formula, space group, case, theory, orientationally averaged effective hole mass (harmonic average) [mₑ]
Mg2Zn2SiGeO8, Cm, at 12 GPa, TPSS, 1.679